First-principles data

Q: What does MACE-MPA-0 (machine-learned potential) give for Sc₂Pt₈GaSb (space group R3m)?
A: The softest optical mode frequency at q = 0 (negative if unstable) is -79.07 cm⁻¹.

Task: estimate the PBE result for digallium pentatelluride (space group I4/m).
Answer: softest optical mode frequency at q = 0 (negative if unstable) 58.80 cm⁻¹, average high-frequency dielectric constant 13.85 and isotropically averaged refractive index n(λ → ∞) 3.721

Q: What does PET-OMat-S (machine-learned potential) give for Pb₇S₄Se₃ (space group R3m)?
A: The softest optical mode frequency at q = 0 (negative if unstable) is 19.89 cm⁻¹.

Q: What does MACE-MPA-0 (machine-learned potential) give for Be₂Ge (space group Fm3̄m) (biaxial ε∥ = +0.75%, (110) plane)?
A: The softest optical mode frequency at q = 0 (negative if unstable) is 275.9 cm⁻¹.

Q: What does PET-MAD-S 1.6 (machine-learned potential) give for wurtzite ZnS (space group P63mc)?
A: The softest optical mode frequency at q = 0 (negative if unstable) is 69.06 cm⁻¹.

Task: estimate the PBE result for Na₂ClBr (space group R3̄m) (biaxial ε∥ = +2%, (101̄0) plane).
Answer: softest optical mode frequency at q = 0 (negative if unstable) 76.86 cm⁻¹, average high-frequency dielectric constant 2.646 and isotropically averaged refractive index n(λ → ∞) 1.627

Task: estimate the r2SCAN result for NiCuAl₂ (space group P4/mmm) (uniaxially strained by +2% along [001]).
Answer: softest optical mode frequency at q = 0 (negative if unstable) 153.6 cm⁻¹

Q: What does rVV10 give for ReAu₂Cl₆ (space group R3̄) (remark: not the ground state)?
A: The softest optical mode frequency at q = 0 (negative if unstable) is 36.50 cm⁻¹.